First-principles data

Compound & Space group & System & Functional & Remark & Result \\
\hline
H interstitial in 4:2:3 (In:Ga:Zn) amorphous In-Ga-Zn oxide & - & charge +1 (hydroxyl), O–Zn bond length 1.98 Å, O–In 2.17 and 2.58 Å, H to next O 1.96 Å & r²SCAN & a learned potential made the glass; this method's wavenumbers just missed their lab check & harmonic O-H stretch wavenumber 3416 cm-1; O-H bond length 0.982 Å; Bader charge of H 0.60 e \\
a-InGaZnO4 at a low density of 5.53 g/cm³ & - & O atom (bonded to 2 In and 2 Zn at 1.90 to 2.21 Å), no defects, quench #2 & LAK on r2SCAN geometries & such values missed their lab check; a learned potential made the glass & quadrupole coupling C_Q of ¹⁷O -1.21 MHz \\
pristine TiN(100) & - & reaction Ru(tmm)(CO)3 → Ru(tmm)(CO)2* + CO* (Ru(tmm)(CO)3 = tricarbonyl(trimethylenemethane)ruthenium) at a full inhibitor layer of 3-hexyne (bound by hexyne → C6H9* + ½ H2; 2.8 per nm²), A = 1.78 nm² per cell & r2SCAN+rVV10 & not checked against measurements; from a constrained structure, not a true saddle & transition-state energy (relative to the separated reactants) 1.07 eV; shift of the transition-state energy by the inhibitor (inhibited less uninhibited surface, each at its best site) 1.84 eV \\
adsorbed CH3OH on Rh(211) & - & - & detailed balance with unit sticking on rev-vdW-DF2 & this method missed its lab check on binding energies & log10 of the desorption rate constant in s⁻¹ (200 °C) 7.8; log10 of the desorption rate constant in s⁻¹ (300 °C) 9.1; log10 of the desorption rate constant in s⁻¹ (400 °C) 10.0 \\
a 4-atom Cu cluster on α-cristobalite SiO2(101) with 4.9 Si-H per nm² & - & lowest flat-lying form & r2SCAN+rVV10 & - & shortest Cu-Cu distance within the cluster 2.25 Å; shortest distance to a surface H atom 1.57 Å; net Bader charge on the cluster 0.01 e; net Hirshfeld spin moment on the cluster 0.0 μB; adhesion energy against the free cluster frozen in this shape (positive if bound) 1.69 eV \\
bare Ru(0001) & - & reaction Ru(dmbd)(CO)3 → C9H9O3Ru* + H* (by C-H scission; Ru(dmbd)(CO)3 = tricarbonyl(2,3-dimethylbutadiene)ruthenium) at a full inhibitor layer of aniline (bound by aniline → C6H6N* + ½ H2; 1.9 per nm²), 1.57 nm² cell & rev-vdW-DF2//r2SCAN+rVV10 & not checked against measurements; an unconfirmed saddle; other bonds change too & transition-state energy (relative to the separated reactants) -1.90 eV; shift of the transition-state energy by the inhibitor (inhibited less uninhibited surface, each at its best site) 1.28 eV \\
ion-pair production in the gas phase (e + RuO2Br → RuO2⁺ + Br⁻ + e) & - & - & r2SCAN-D4//ωB97X-D3(BJ) & not checked against measurements & thermochemical threshold energy at 0 K 9.63 eV \\
(Be, Sb) co-doped rutile TiO2 with 1 Be and 2 Sb on Ti sites in 8 formula units & - & most stable configuration found, fully relaxed cell, P1 symmetry, parent rutile axes a ≤ b, monodomain response at 0 K and fixed strain & GGA-PBEsol & the same calculation in r2SCAN+rVV10 missed its lab check; the rutile cell is partly reconstructed; the cell is polar, so this may be a frozen ferroelectric's response; undoped rutile TiO2 comes out much too soft & mean static permittivity 39.0; static permittivity along a 35.6; static permittivity along b 40.9; static permittivity along c 40.4 \\
Σ41 (540)[001] symmetric tilt grain boundary in diamond-cubic Si & - & - & r²SCAN & from thin grains and few k-points, so it can be tenths of an eV off; may depend on the cell's size & highest occupied level relative to the bulk valence band maximum 0.14 eV; lowest empty level relative to the bulk conduction band minimum -0.03 eV \\
TiSi2 & Cmcm & Ni on Si's site, the 4c Si site whose nearest neighbor is Si at 2.38 Å & PBEsol + defect scattering theory & not checked against measurements & residual resistivity in the dilute limit (averaged over directions) 42.3 μΩ cm per at.% \\
(2×1)-reconstructed Si0.5Ge0.5(100) surface with every dimer atom capped by a single Cl & - & recoil ejection of Cl from the surface, 1.22 nm² slab at 0 K, outermost Cl launched along the outward normal, 1 bond to substrate Ge & r2SCAN molecular dynamics & not checked against measurements; from the kinematics of one elastic head-on hit from behind, so not a sputtering threshold & minimum He ion energy to give the threshold recoil 10.8 eV; minimum Ne ion energy to give the threshold recoil 4.25 eV; minimum Ar ion energy to give the threshold recoil 3.95 eV; minimum Kr ion energy to give the threshold recoil 4.71 eV; minimum Xe ion energy to give the threshold recoil 5.87 eV; minimum electron energy to give the threshold recoil 60.0 keV \\
gas-phase reaction YCp3(C2H4) → YCp3 + C2H4 & - & - & CCSD(T)//PBE0-D3(BJ) & not checked against measurements & bond dissociation enthalpy at 298 K 17.9 kJ/mol \\
non-crystalline Ga2O3 & - & O atom (bonded to 3 Ga at 1.85 to 1.97 Å), no defects, quench #4 & r²SCAN & such values missed their lab check; a learned potential made the glass & quadrupole coupling C_Q of ¹⁷O 4.31 MHz; field-gradient asymmetry η 0.15 \\
decomposition of surface-bound CH3CCH to surface-bound CH3CC and hydrogen adatom on Mo(321) & - & - & rev-vdW-DF2 & not checked against measurements & reaction energy (each species adsorbed separately) -0.33 eV \\
gas-phase dissociative electron attachment e⁻ + Rh(acac)2 → Rh(acac) + acac⁻ & - & acac: acetylacetonato & PBE0-D3(BJ)//ωB97X-D3(BJ) & not checked against measurements; a ground state's spin is unsure & thermochemical threshold energy at 0 K 1.34 eV \\
reaction of [Au(H2O)2]⁺ with NH3 in water to give [Au(NH3)(H2O)]⁺ and H2O & - & - & r2SCAN-D4/SMD//B3LYP-D4 with 12 explicit outer waters & the same calculation in ωB97M-V/SMD missed its lab check; the method's mean absolute error on like measurements is 1.9 log units & log10 of the binding constant at 25 °C 8.9 \\
amorphous indium-zinc oxide (1:3 In:Zn) & - & H atom (neighbours Zn at 1.85 Å (which has 4 O), Zn at 1.98 Å (4 O), In at 2.35 Å (5 O); nearest O at 2.22 and 2.36 Å) with the most spin in its sphere at interstitial H (charge 0; as H on metal; nearest metals Zn at 1.8 Å, Zn at 2.0 Å, In at 2.3 Å, In at 3.0 Å and Zn at 3.1 Å) & HSE06 on r2SCAN geometries & a learned potential made the glass; the structure isn't a minimum in HSE06; this form is never the stable one in HSE06 & isotropic ¹H hyperfine coupling 945 MHz; principal ¹H hyperfine value (smallest in size) 941 MHz; principal ¹H hyperfine value (middle in size) 946 MHz; principal ¹H hyperfine value (largest in size) 950 MHz \\
the gas-phase dissociative ionization e⁻ + CF3COMe → CF3⁺ + CH3CO + 2 e⁻ & - & parent molecule: 1,1,1-trifluoroacetone & r2SCAN-D4//ωB97X-D3(BJ) & - & thermochemical threshold energy at 0 K 12.44 eV \\
1.5% biaxially compressed SiO2/Si(001) & - & O atom (bonded to 2 Si at 1.63 to 1.69 Å with an angle of 117°; 3.3 Å from the defect's centre; 0.5 Å into the Si from the interface) at a Si dangling bond (backed by three Si, a model of the Pb1 centre) (charge 0; spin moment 1 μB; 1.0 Å into the Si from the interface) in a stack & r2SCAN ΔSCF on HSE06 geometries & atoms' shifts narrowly missed their lab check; one small model of the interface; the mean of any spin-split line; includes this model's interface dipole & core-level O 1s binding-energy shift (relative to the mean line inside the amorphous SiO2 without the defect) -1.64 eV \\
the reaction CoCp(CO)2* → Co(cyclo[CCHCHCHCH])(CO)2* + H* on Co/Si-terminated CoSi(100) & - & - & rev-vdW-DF2 & - & C-H distance in the transition state (breaking bond) 1.51 Å; magnitude of the transition state's imaginary frequency (rigid slab) 603 cm-1; net Bader charge on the adsorbate in the transition state -0.50 e; zero-point correction to the forward barrier -0.16 eV \\
the aqueous cleavage of the Si-Si bond of SiH3-SiH3 (a cluster model of silicon) by water (helped by F⁻) & - & 3 further explicit waters, etchant at 1 mol/L, direct path with no adduct & LC-ωPBE-D3(BJ)/SMD//B3LYP-D4 & this method missed its lab check; rough, as its top isn't a saddle & Gibbs energy barrier at 25 °C (largest rise from the reactants or any minimum reached first) 122.8 kJ/mol; log10 of the Eyring rate per bond in s⁻¹ (25 °C, 1 mol/L of etchant) -8.7 \\
(0001)-oriented wurtzite Al0.67Sc0.33N between short-circuited tantalum-terminated TaN(111) electrodes & - & 8-cation-layer film, minority cations ordered in zigzag chains, NaCl-type TaN electrodes strained to the film's lattice, monodomain, sharp interfaces & TASK on r2SCAN+rVV10 geometries & the same calculation in HSE06 missed its lab check; the electrode is strained by up to 5.4%; a band edge is near the Fermi level in r2SCAN+rVV10, so carriers may spill into the film & electron barrier (interface that the polarization points away from) 1.07 eV; electron barrier (interface that the polarization points toward) 0.31 eV; hole barrier (interface that the polarization points away from) 2.65 eV; hole barrier (interface that the polarization points toward) 3.41 eV \\
clean (100) surface of tungsten & - & one impact of a neutral 8 eV He atom, incident along the normal, on a line that passes 1.19 Å from W at the top and 1.11 Å from W 1.5 Å below the top, slab at 0 K, at the moment of the greatest force on the projectile & r2SCAN molecular dynamics & one trajectory, not a mean & force on the projectile 13.4 eV/Å; distance from the projectile to the nearest W atom 1.43 Å; depth of the projectile (below the host's highest atom, negative above it) -0.70 Å; kinetic energy of the projectile 4.01 eV \\
gas-phase reaction ReF3 → ReF2 + F & - & - & a collision-limit estimate on ωB97M-V//PBE0-D3(BJ) & not checked against measurements & log10 of an upper bound on the high-pressure rate constant in s⁻¹ (200 °C) -32.6; log10 of an upper bound on the high-pressure rate constant in s⁻¹ (300 °C) -24.0; log10 of an upper bound on the high-pressure rate constant in s⁻¹ (400 °C) -18.0 \\
F-43m SiGe with [Ga_Si] = 1.5×10²¹ cm⁻³ (6.25% of Si sites) & - & long-range-ordered alloy, regularly spaced neutral dopants, constrained to the pristine r2SCAN cell, no SO coupling & r²SCAN & not checked against measurements & number of free holes per dopant 1 \\
non-crystalline In2O3 & - & In atom (bonded to 5 O at 2.05 to 2.22 Å), no defects, quench #1 & r2SCAN with semicore states & such values missed their lab check, which had only other elements; a learned potential made the glass & quadrupole coupling C_Q of ¹¹⁵In 184 MHz \\
Rh_2/θ-TaN(0001) with 1 ML NH occupying the next N sites & - & most favorable adsorption geometry found, cluster unreacted with the surface & GGA-PBEsol & the same calculation in r2SCAN+rVV10 missed its lab check; rests on an intact structure that is metastable against reacting with the surface; an idealized termination & binding energy per atom against isolated adatoms (positive if bound) 0.31 eV; energy to detach one atom as an isolated adatom 0.62 eV; energy per atom relative to the bulk metal 3.70 eV; binding energy per atom against free atoms (positive if bound) 2.98 eV \\
adsorbate-free Cu(111) & - & C atom (bonded to O and 2 C, and to Cu of the surface; C-O 1.44 Å, C-C 1.47 to 1.52 Å, C-surface Cu 2.05 Å) of intact adsorbed hexafluoroacetylacetone (enol), at a coverage of 1.14/nm² & PBEsol ΔSCF on r2SCAN+rVV10 geometries & not checked against measurements & core-level C 1s binding-energy shift (relative to C bonded to O and 2 C in gaseous Hhfac, 1.31, 1.36 and 1.52 Å from its heavy neighbours, after adding the adsorbate-free surface's work function) -3.86 eV \\
Ir(PF3) adsorbed on Al/Ir-terminated IrAl(110) & - & - & optB88-vdW//rev-vdW-DF2 & the same calculation in rev-vdW-DF2 missed its lab check & formation energy (against Ir(s), HF(g), PH3(g) and H2(g)) -1.99 eV \\
hydroxylated (-111) face of monoclinic-phase ZrO2 with bridge-bonded OH at an areal density of 4.5 nm⁻² & - & band of the O-H stretch of OH bonded to two Zr (4 modes per cell) at the reacting site before the step O-H* + MoO2Cl2 → O-MoO2Cl* + HCl, in-plane cell area of 1.3 nm² & GGA-PBEsol & not checked against measurements; rough, from few k-points & infrared intensity (per cell, summed over both in-plane directions) 100 km/mol \\
monoclinic hafnium oxide & P21/c, monoclinic & iridium in an interstitial position (Ir_i), spin state with total moment 1 μB for defect charge 0 and 0 μB for defect charge -1, metastable form of the defect at charge 0 & HISS & one charge is never the lowest (negative U); such values missed their lab check & vertical emission energy if radiative (electron capture at charge 0) 1.21 eV; vertical photoionization energy (electron release from charge -1) 3.53 eV \\
amorphous In-Ga-Zn-O (In:Ga:Zn = 5:1:6) & - & In atom (bonded to 6 O at 2.07 to 2.63 Å), no defects, quench #3 & HSE06 on r2SCAN geometries & such values missed their lab check, which had only other elements; a learned potential made the glass & quadrupole coupling C_Q of ¹¹⁵In -334 MHz \\